Computed values

FeCoPt(100) surface [I4mm], slab thickness = 4.0 Å | HSE06 | magnetization M: 1.95 μB per atom
Ni8ZnSi2(001) surface [Immm], slab thickness = 5.3 Å | PBEsol | magnetization M: 0.16 μB per atom